First-principles data

Crystal & Symmetry & Case & Method & Remark & net spin magnetization integrated over the cell [μB] & Highest spin moment of any atom [μB] \\
\hline
In3GaAl2P6 & P-4m2 & neutral P vacancy (site 3 of 3), 24-atom cell & DFT (PBE) & doubtful & 0.113 & 0.007 \\
cubic KTaO$_{3}$ & - & neutral O vacancy (V$_{\mathrm{O}}$), 40-atom host supercell & r2SCAN meta-GGA & doubtful: the moment doesn't fit the electron count, so bands are partly filled on this k-mesh & 1.25 & 0.068 \\
rocksalt MgO & - & P substituting for O (P$_{\mathrm{O}}$), 1 out of 16 & r2SCAN meta-GGA & - & 1 & 0.315 \\
monoclinic Hf$_{2}$TiVO$_{8}$ & Pm & neutral vanadium on the Hf site (site 2 of 2), 24-atom host supercell & r2SCAN meta-GGA & - & 3 & 0.989 \\
orthorhombic LaRhO$_{3}$ & - & Sr substituting for La (Sr$_{\mathrm{La}}$), doped with 25% strontium & SCAN & doubtful & 0.000 & 0.000 \\
InAs & P3m1 & Fe substituting for In, 1 in 18 & r²SCAN+rVV10 & - & 5 & 3.464 \\
monoclinic MnSe$_{2}$O$_{6}$ & P2$_{1}$/c & Sb substituting for Se (Sb$_{\mathrm{Se}}$), doped with 12.5% antimony & r2SCAN meta-GGA & - & 11 & 2.825 \\
Zn2AsBr & - & As-site S (S(As)) in a sheet, 1 in 9 & DFT-LDA & doubtful & 0.499 & 0.108 \\
PbO & - & Al substituting for Pb (Al$_{\mathrm{Pb}}$) in a sheet, doped with 25% aluminum & r2SCAN meta-GGA & - & 1 & 0.144 \\
calcite-type AlBO$_{3}$ & - & Ge substituting for B (Ge$_{\mathrm{B}}$), 1 out of 8 & mBJ & - & 1 & 0.465 \\
tetragonal ZnSnSb$_{2}$ & I-42d & neutral Sb on the Zn site (Sb$_{\mathrm{Zn}}$), 32-atom host supercell & LAK & doubtful & 0.001 & 0.001 \\
Cd$_{2}$SbPS$_{6}$ & - & neutral Sb on the Cd site (Sb$_{\mathrm{Cd}}$) in a sheet, 30-atom host supercell & RPBE & doubtful & 0.462 & 0.025 \\
ReO3-type WO$_{3}$ & - & neutral O vacancy (V$_{\mathrm{O}}$), 32-atom host supercell & r2SCAN meta-GGA & doubtful: the moment doesn't fit the electron count, so bands are partly filled on this k-mesh & 0.665 & 0.147 \\
trigonal In$_{3}$GaSe$_{4}$ & P3m1 & Sn substituting for Ga (Sn$_{\mathrm{Ga}}$), 1 out of 4 & optB88-vdW & doubtful: the moment doesn't fit the electron count, so bands are partly filled on this k-mesh & 0.555 & 0.118 \\
rhombohedral In$_{4}$AlP$_{3}$As$_{2}$ & R3m & C substituting for P (C$_{\mathrm{P}}$) (next to 3 Al and 1 In), doped with 16.7% carbon & PBE+D3(BJ) & doubtful & 0.281 & 0.127 \\
cubic Cd$_{4}$S$_{3}$Se & P-43m & Sb substituting for S (Sb$_{\mathrm{S}}$), 1 out of 12 & PBE+D3 & - & 0.960 & 0.412 \\